First-principles data

When Ni2MnPtO8 (P2/m) (T = 600 K) is calculated with r²SCAN+U (remark: metallic, and in good metals electrons carry most of the heat; the lattice part leaves out scattering by electrons, so may be too high), the lattice thermal conductivity is 7.8 W/(m K), the κ_lat without phonon-isotope scattering is 7.8 W/(m K), the lattice thermal conductivity at a crystallite size of 100 nm is 6.2 W/(m K), the lattice thermal diffusivity is 2.0 mm²/s, the constant-volume heat capacity is 3.96 MJ/(m³ K) and the heat-capacity-weighted anharmonic linewidth (% of frequency) is 2.4.
We ran r2SCAN on BaVO3Cl (Pnma) (T = 600 K) and found that its κL along a in a single 100 nm grain is 0.81 W/(m K), its b-axis lattice thermal conductivity of a single 100 nm grain is 2.6 W/(m K) and its lattice thermal conductivity along the c axis within a single 100 nm grain is 0.63 W/(m K).
When CB electrons in Sr2Zn2O2TeS (P3m1) is calculated with r²SCAN with spin–orbit coupling (remark: The undoped crystal's own electrons and holes change the coefficient by 10 μV/K or more up to 10¹⁸ per cm³ at 900 K, and the second set's often at heavier doping and lower temperature too. Those values hang on the gap, and on giving electrons and holes the same relaxation time. r2SCAN usually makes a gap too narrow. HSE06 gives these bands a gap of 1.30 eV), the peak relaxation-time-normalized power factor at 300 K is 2.7 ×10¹⁰ W/(m K² s), the peak relaxation-time-normalized power factor at 600 K is 7.5 ×10¹⁰ W/(m K² s) and the peak relaxation-time-normalized power factor at 900 K is 12 ×10¹⁰ W/(m K² s).
We ran r²SCAN with spin–orbit coupling on CB electrons in AgIrS2 (P2_1/m) (remark: The undoped crystal's own electrons and holes change the coefficient by 10 μV/K or more up to 10¹⁸ per cm³ at 900 K, and the second set's often at heavier doping and lower temperature too. Those values hang on the gap, and on giving electrons and holes the same relaxation time. r2SCAN usually makes a gap too narrow. HSE06 gives these bands a gap of 1.82 eV) and found that its thermoelectric power at 600 K and a carrier density of 1e+18 cm⁻³ is -619 μV/K, its thermoelectric power at 600 K and a carrier density of 1e+19 cm⁻³ is -421 μV/K, its thermoelectric power at 600 K and a carrier density of 1e+20 cm⁻³ is -230 μV/K and its thermoelectric power at 600 K and a carrier density of 1e+21 cm⁻³ is -84 μV/K.
When CB electrons in delafossite LuAgO2 is calculated with HSE06 with spin–orbit coupling, the thermoelectric power at 300 K and a carrier density of 1e+18 cm⁻³ is -425 μV/K, the thermoelectric power at 300 K and a carrier density of 1e+19 cm⁻³ is -233 μV/K, the thermoelectric power at 300 K and a carrier density of 1e+20 cm⁻³ is -81 μV/K and the thermoelectric power at 300 K and a carrier density of 1e+21 cm⁻³ is -20 μV/K.
When NbP2S8 (P-4n2) is calculated with r2SCAN (remark: signs depend on the cell's orientation), the EO coefficient r51 is -0.93 pm/V and the EO coefficient r13 is -0.53 pm/V.
When ullmannite-type BiIrSe (T = 600 K) is calculated with r2SCAN, the upper cut-off frequency enclosing 50% of the integrated spectral thermal conductivity κ(ω) for 100 nm grains is 55 cm-1 and the upper cut-off frequency enclosing 90% of the integrated spectral thermal conductivity κ(ω) for 100 nm grains is 92 cm-1.
We ran HSE06 with spin–orbit coupling on CB electrons in C4H6ClLiO6 (P-1) (remark: The electrons are so heavy that they may hop rather than move in bands, which the calculation assumes) and found that its peak relaxation-time-normalized power factor at 300 K is 7.8 ×10¹⁰ W/(m K² s), its peak relaxation-time-normalized power factor at 600 K is 12 ×10¹⁰ W/(m K² s) and its peak relaxation-time-normalized power factor at 900 K is 12 ×10¹⁰ W/(m K² s).
When HgZn3Te4 (Pmn2_1) is calculated with r2SCAN, the NLO coefficient d_powder is 49.7 pm/V, the d_max for E(2ω) ∥ E(ω) is 103 pm/V and the nonlinear optical Miller delta δM is 0.116 pm/V.
We ran r²SCAN+rVV10 on Ag2HgGeSe3S (Cm) and found that its % change in a per 1% change in cell volume is 0.14, its per cent change in b-axis length for a unit-cell volume change of 1 per cent is 0.41 and its relative change in cell parameter c (%) for a relative volume change of 1% is 0.41.
We ran r²SCAN+U and HSE06 on Co2(TeO3)F2 (Pnma) and found that its highest polar longitudinal optical phonon frequency is 775 cm-1.
We ran r2SCAN on alpha-FeSi2 and found that its average self-force constant of Fe is 232 N/m and its average self-force constant of Si is 198 N/m.